| Compound | Symmetry | Theory | Volume [Å³/atom] |
|---|---|---|---|
| Ba₂PdS | Imma | PBEsol | 32.2 |
| CdZnSn2Sb4 | Ama2 | PBEsol | 32.7 |